With r²SCAN, we obtain for the (100) surface of SrCu$_2$S$_2$ (strontium copper sulfide) in #62 (S-terminated, with 2 Sr beneath, from the bulk band edges) a conduction band minimum below the vacuum level of 2.4 eV. Calculations on the (101) surface of ZnSiN2 in I-42d (ending in half a plane of N over Zn, from the bulk band edges) with HSE06 yield a conduction band minimum below the vacuum level of 2.2 eV.